Formula; Symmetry; System; Method; Remark; Net spin on the atom (in its Voronoi cell) [electrons]
HfZrO4; Pc; F_O–F_O pair, polar orthorhombic phase, Hf and Zr in alternate (001) planes, charge +1, spin 1/2, on the O site with 1 Hf and 2 Zr at a mean 2.11 Å and the O site with 2 Hf and 1 Zr at a mean 2.11 Å, about C1 symmetry, nucleus: F with 2 Zr at 2.18 to 2.30 Å, 1 Hf at 2.23 Å and 1 O at 2.47 Å, part of the defect, 2.18 Å from the atom with the most spin; r2SCAN on HSE06 geometries; this charge is never the stable one; 0.025